Simulation summary

| Compound | Symmetry | Functional | Bulk modulus K [GPa] |
|---|---|---|---|
| ScNiAl | No. 63 | DFT (r2SCAN) | 122 |
| Hf2CoBi | P4/nmm | DFT (r2SCAN) | 46 |